First-principles data

With HSE06 hybrid DFT, we obtain for F on O's site next to La on Hf's site in HfZrO4 (Pc) (an ordered alloy) a net magnetic moment of the defect with charge +1 of 1 Bohr magnetons, a net magnetic moment of the defect with charge 0 of 0 Bohr magnetons, a net magnetic moment of the defect with charge -1 of 1 Bohr magnetons and a net magnetic moment of the defect with charge -2 of 0 Bohr magnetons.
Calculations on a neutral lanthanum vacancy defect (Vac_La) in Ga2NiLa (Cmmm) (La-rich chemical potentials) with r2SCAN meta-GGA yield an unrelaxed formation energy E_f of 4.36 eV and a change in total magnetic moment of 0.0 Bohr magnetons.
Calculations on the (211) surface of spinel Sn3N4 (half a layer of Sn2N4 termination above N, from the bulk band edges) with r2SCAN meta-GGA yield an electron affinity (EA) of 5.36 eV.
Calculations on a strontium substitutional on silver (Sr_Ag) in AgLaBaSe2S (Cmcm) (Δμ at the growth limit of lowest defect ΔH_f) with r²SCAN+rVV10 with HSE06 band edges yield a formation energy at the VBM for charge state +1 of 1.56 eV and a formation energy at the VBM for charge state 0 of 3.82 eV.
With r2SCAN meta-GGA, we obtain for the (111) surface of CuTb2Ge4O12 (P-1) (GeO termination above O, from the bulk band edges) (remark: 4f levels left out) an IP of 7.28 eV.
With r2SCAN meta-GGA, we obtain for the (110) surface of PtCr3 (Pm-3n) (half a layer of Cr termination above Cr and Pt) a Cr magnetic moment (topmost sites, within atomic spheres) of 3.25 Bohr magnetons.
Calculations on a complex of a silicon substitutional on indium and a native oxygen interstitial (Si_In–O_i) in bixbyite In2O3 with r2SCAN meta-GGA yield a metastable (0/-1) charge transition level above the VBM of 1.27 eV.
Calculations on a cerium substitutional on barium (Ce_Ba) in BaSiN2 (Cmce) (Δμ at the growth limit of lowest defect ΔH_f) with r²SCAN with HSE06 band edges yield a formation energy at the VBM for charge state +2 of -1.86 eV, a formation energy at the VBM for charge state +1 of -1.50 eV, a formation energy at the VBM for charge state 0 of 1.49 eV, a formation energy at the VBM for charge state -1 of 5.09 eV and a formation energy at the VBM for charge state -2 of 9.57 eV.
With r2SCAN meta-GGA, we obtain for a dilute Ag impurity in SnCu3 (P63/mmc) (remark: it replaces Sn) an enthalpy of solution at saturation of 0.24 eV and a volume change ΔV of -4.4 Å³ per solute atom.
With r2SCAN meta-GGA, we obtain for the (111) surface of Ir2Sr3C (C2/c) (Sr termination above Sr and Sr) an outward displacement of the outermost Sr atoms relative to the slab centre of -0.07 Å.
With r2SCAN meta-GGA, we obtain for the (012) surface of Ni3PdSi4 (P21/m) (ending in 4 Si over Ni3Pd) a direction-averaged surface stress (tensile positive) of -0.4 N/m.
With r²SCAN with HSE06 band edges, we obtain for a fluorine substitutional on oxygen (F_O) in Bi2Sr2O5 (P21/m) (4f position, fractional coordinates 0.19, 0.51, 0.93) an unpaired-electron count n_unp at a net charge of +1 of 0.00, an unpaired-electron count n_unp at a net charge of 0 of 1 and an unpaired-electron count n_unp at a net charge of -1 of 0.00.